When a film of tetragonal Zn<sub>3</sub>P<sub>2</sub>(001) on kesterite-type Cu<sub>2</sub>ZnSnS<sub>4</sub>(001) is calculated with r2SCAN+rVV10, the W<sub>sep</sub> is 1.27 J/m^2, the minimum distance across the interface d<sub>min</sub> is 2.32 angstrom and the interface dipole is -1.65 eV.

When R-3m Ba3Nb2O8(0001) on P63/mmc GaS(0001) is calculated with r2SCAN+rVV10, the W<sub>sep</sub> is 0.260 J/m^2, the minimum distance across the interface d<sub>min</sub> is 3.56 angstrom and the interface dipole is -0.409 eV.

We ran r2SCAN+rVV10 on a film of hexagonal YB<sub>2</sub>(10-10) on fcc Cu(111) and found that its W<sub>sep</sub> is 3.81 J/m^2, its minimum distance across the interface d<sub>min</sub> is 1.94 angstrom and its work function of YB<sub>2</sub> minus that of Cu is 0.0472 eV.

We ran r2SCAN+rVV10 on a film of orthorhombic Cd<sub>2</sub>GeAs<sub>4</sub>(100) on hexagonal MoTe<sub>2</sub>(0001) and found that its W<sub>sep</sub> is 0.415 J/m^2, its minimum distance across the interface d<sub>min</sub> is 3.28 angstrom and its interface dipole is 0.319 eV.

When a film of tetragonal SnO<sub>2</sub>(101) on trigonal BaSb<sub>2</sub>O<sub>6</sub>(11-20) is calculated with r2SCAN+rVV10, the W<sub>sep</sub> is 1.38 J/m^2, the minimum distance across the interface d<sub>min</sub> is 2.04 angstrom and the interface dipole is 1.30 eV.

When a film of orthorhombic MoO<sub>3</sub>(100) on orthorhombic YCuS<sub>2</sub>(101) is calculated with r2SCAN+rVV10, the W<sub>sep</sub> is 0.412 J/m^2, the minimum distance across the interface d<sub>min</sub> is 1.94 angstrom and the interface dipole is 0.799 eV.

When a film of hexagonal ZnS(10-10) [4H polytype] on tetragonal BaTiO<sub>3</sub>(100) is calculated with r2SCAN+rVV10, the W<sub>sep</sub> is 0.858 J/m^2, the minimum distance across the interface d<sub>min</sub> is 1.90 angstrom and the interface dipole is 2.41 eV.

We ran r2SCAN+rVV10 on P63/m Nb3Te4(10-10) on Fm-3m Cu(110), fit 3 and found that its W<sub>sep</sub> is 1.77 J/m^2, its minimum distance across the interface d<sub>min</sub> is 2.48 angstrom and its work function of Nb<sub>3</sub>Te<sub>4</sub> minus that of Cu is -0.756 eV.

We ran r2SCAN+rVV10 on a film of orthorhombic IrSi(010) on rhombohedral Sb<sub>2</sub>Te<sub>3</sub>(0001) (remark: this method failed a lab check: work of separation) and found that its W<sub>sep</sub> is 0.986 J/m^2.

When a film of rhombohedral Bi<sub>2</sub>Te<sub>2</sub>Se(0001) on cubic Na<sub>2</sub>Se(111) is calculated with r2SCAN+rVV10, the W<sub>sep</sub> is 0.250 J/m^2, the minimum distance across the interface d<sub>min</sub> is 3.14 angstrom and the interface dipole is 0.471 eV.

When a film of tetragonal ThOTe(001) on cubic NaBr(100) is calculated with r2SCAN+rVV10, the W<sub>sep</sub> is 0.331 J/m^2, the minimum distance across the interface d<sub>min</sub> is 3.15 angstrom and the interface dipole is 0.277 eV.

We ran r2SCAN+rVV10 on Pm-3m Na3OCl(110) on F-43m ZnTe(110) and found that its W<sub>sep</sub> is 1.04 J/m^2, its minimum distance across the interface d<sub>min</sub> is 1.93 angstrom and its interface dipole is -4.00 eV.